First-principles data

| formula | space group | system | method | remark | result |
|---|---|---|---|---|---|
| 2H-AlN | - | complex formed by an yttrium atom occupying an aluminum lattice site and a gallium atom occupying an aluminum lattice site, charge +1, spin 1/2, about C1 symmetry, nucleus: Al with 4 N at 1.85 to 1.90 Å, 5.23 Å from the atom with the most spin | DD-PBE0 on HSE06 geometries | - | quadrupole coupling constant CQ(²⁷Al) 2.43 MHz; spin-up minus spin-down electron count in the atom's Voronoi cell 0.000 electrons |
| alpha-Al2O3 | - | complex formed by the oxygen vacancy and a hafnium atom occupying an aluminum lattice site, charge 0, spin 1/2, about C1 symmetry, nucleus: Al with 5 O at 1.85 to 2.00 Å, 3.15 Å from the atom with the most spin | r2SCAN on HSE06 geometries | - | quadrupole coupling constant CQ(²⁷Al) 1.82 MHz; spin-up minus spin-down electron count in the atom's Voronoi cell -0.029 electrons |
| monoclinic HfO2 | P21/c | Al on Hf's site next to Ti on Hf's site, charge 0, spin 1/2, about C1 symmetry, nucleus: Al with 6 O at 1.85 to 2.10 Å, part of the defect, 2.1 Å from the atom with the most spin | PBEsol on HSE06 geometries | a lower, rearranged state exists | quadrupole coupling constant CQ(²⁷Al) 5.56 MHz; spin-up minus spin-down electron count in the atom's Voronoi cell -0.006 electrons |
| Si2N2O | Cmc21 | Al on Si's site next to B on Si's site, charge 0, spin 1, about C1 symmetry, nucleus: Al with 1 O at 1.70 Å and 3 N at 1.81 to 1.93 Å, part of the defect, 1.93 Å from the atom with the most spin | r2SCAN on HSE06 geometries | - | quadrupole coupling constant CQ(²⁷Al) 9.28 MHz; spin-up minus spin-down electron count in the atom's Voronoi cell -0.003 electrons |
| cubic diamond (C) | - | complex formed by a single vacancy and a substitutional aluminum impurity, charge 0, spin 1/2, about Cs symmetry, nucleus: Al with 6 C at 1.98 to 2.06 Å, part of the defect, 2.06 Å from the atom with the most spin | HSE06 hybrid DFT | - | quadrupole coupling constant CQ(²⁷Al) 5.00 MHz; EFG asymmetry (Vxx − Vyy)/Vzz 0.88; spin-up minus spin-down electron count in the atom's Voronoi cell 0.019 electrons; site-projected net spin of s character (PAW sphere) -0.009 electrons; PAW-sphere p spin population of the atom -0.018 electrons; integrated d spin density inside the atomic PAW sphere 0.042 electrons |
| HfSiO4 | I41/amd | Al on Si's site next to a vacancy of O, charge 0, spin 1/2, about Cs symmetry, nucleus: Al with 3 O at 1.72 Å, part of the defect and with the most spin | PBEsol on HSE06 geometries | - | quadrupole coupling constant CQ(²⁷Al) 13.3 MHz; spin-up minus spin-down electron count in the atom's Voronoi cell 0.388 electrons |
| β-Si3N4 | - | complex formed by a titanium atom occupying a silicon lattice site and an aluminum atom occupying a silicon lattice site, charge 0, spin 1/2, about C1 symmetry, nucleus: Al with 4 N at 1.81 to 1.90 Å, part of the defect, 1.9 Å from the atom with the most spin | DD-PBE0 on HSE06 geometries | - | quadrupole coupling constant CQ(²⁷Al) 7.83 MHz; spin-up minus spin-down electron count in the atom's Voronoi cell -0.002 electrons |